Calculated properties

amorphous indium zinc oxide with an atomic In:Zn ratio of 1:3, O atom (bonded to 1 In and 3 Zn; 2.78 Å from the defect) at interstitial H (charge +1; as a hydroxyl; nearest metals Zn at 2.4 Å, Zn at 2.5 Å, In at 2.6 Å, In at 2.9 Å and Zn at 2.9 Å) by LAK on r2SCAN geometries (remark: such values missed their lab check; a learned potential made the glass; includes a lasting rearrangement of the glass) -> oxygen-17 quadrupolar coupling C_Q 2.40 MHz
amorphous gallium zinc oxide with an atomic Ga:Zn ratio of 2:1, O atom (bonded to 3 Ga; 2.82 Å from the defect) at an O vacancy holding one H (charge -1; as H on metal; the missing O was bonded to 2 Ga and 1 Zn; nearest metals Ga at 1.6 Å, Zn at 1.8 Å, Ga at 3.1 Å, Zn at 3.4 Å and Ga at 3.5 Å) by HSE06 on r2SCAN geometries (remark: such values missed their lab check; a learned potential made the glass; metals trap two of the electrons) -> oxygen-17 quadrupolar coupling C_Q 4.88 MHz
amorphous gallium zinc oxide with an atomic Ga:Zn ratio of 1:5, O atom (bonded to 1 Ga and 3 Zn; 3.80 Å from the defect) at an O vacancy (charge +2; the missing O was bonded to 1 Ga and 2 Zn; nearest metals Zn at 2.2 Å, Zn at 2.3 Å, Ga at 2.7 Å, Ga at 3.1 Å and Zn at 3.3 Å) by r2SCAN meta-GGA (remark: such values missed their lab check; a learned potential made the glass; includes a lasting rearrangement of the glass) -> oxygen-17 quadrupolar coupling C_Q 2.50 MHz, EFG asymmetry parameter η 0.73
amorphous indium gallium oxide with an atomic In:Ga ratio of 2:1, O atom (bonded to 2 In and 2 Ga at 1.93 to 2.22 Å), non-defective cell, melt-quench realization 3 by r2SCAN meta-GGA (remark: such values missed their lab check; a learned potential made the glass) -> oxygen-17 quadrupolar coupling C_Q -2.31 MHz, EFG asymmetry parameter η 0.46
amorphous multicomponent oxide with In, Ga and Zn cations in a mole ratio of 3:1:1, O atom (bonded to 2 In and 1 Zn; to 3 In and 1 Zn without the defect; 1.55 Å from the defect) at interstitial H (charge -1; as a hydroxyl; nearest metals Zn at 2.5 Å, In at 2.6 Å, In at 2.6 Å, Ga at 2.6 Å and In at 2.9 Å) by HSE06 on r2SCAN geometries (remark: such values missed their lab check; a learned potential made the glass; metals trap two of the electrons, and in HSE06 such forms are almost never as stable as charge +1; includes a lasting rearrangement of the glass) -> oxygen-17 quadrupolar coupling C_Q 3.70 MHz
Ga₂O₃ (amorphous), O atom (bonded to 3 Ga; 2.73 Å from the defect) at an O vacancy (charge +2; the missing O was bonded to 3 Ga; nearest metals Ga at 2.2 Å, Ga at 2.5 Å, Ga at 2.5 Å, Ga at 3.0 Å and Ga at 3.6 Å) by HSE06 on r2SCAN geometries (remark: such values missed their lab check; a learned potential made the glass) -> oxygen-17 quadrupolar coupling C_Q 6.39 MHz
amorphous indium gallium oxide with an atomic In:Ga ratio of 3:1, O atom (bonded to 2 In and 1 Ga; 3.94 Å from the defect) at interstitial H (charge +1; as a hydroxyl; nearest metals Ga at 2.4 Å, In at 2.6 Å, In at 2.7 Å, In at 2.9 Å and In at 3.1 Å) by r2SCAN meta-GGA (remark: such values missed their lab check; a learned potential made the glass) -> oxygen-17 quadrupolar coupling C_Q 3.83 MHz, EFG asymmetry parameter η 0.12
amorphous gallium zinc oxide with an atomic Ga:Zn ratio of 5:1, O atom (bonded to 3 Ga; 3.93 Å from the defect) at an O vacancy holding one H (charge +1; as H on metal; the missing O was bonded to 3 Ga; nearest metals Ga at 1.9 Å, Ga at 2.0 Å, Ga at 2.1 Å, Ga at 3.0 Å and Ga at 3.5 Å) by r2SCAN meta-GGA (remark: such values missed their lab check; a learned potential made the glass) -> oxygen-17 quadrupolar coupling C_Q 5.02 MHz, EFG asymmetry parameter η 0.43